Simulation summary

tetragonal ClMg2N in I-42d, no. 122 by r²SCAN => density 2.31 g/cm³, cohesive energy 3.65 eV/atom